Computed values

compound, symmetry, case, theory, remark, result
In2Se5, C2/m, -, rev-vdW-DF2, -, directionally averaged hole effective mass (harmonic mean) 0.884 m0
Y3PdAl3Si2, -, "(10-10) film, about 12 Å thick (on the ordered crystal's own axes), with Gd for the outermost Y", HISS, -, total magnetic moment per atom 0.78 μB/atom
TiNbGe, P-62m, "neutral Nb vacancy, 27-atom supercell, referenced to the pure elements", hybrid DFT (HSE06), doubtful: it includes the strain energy of another functional's geometry, E_form 2.79 eV
Mg5PdIn, P4/mmm, "Ag replacing In, 1 of 4 replaced", hybrid DFT (HSE06), -, N(E) within ~0.4 eV of E_F 0.332 states/eV per atom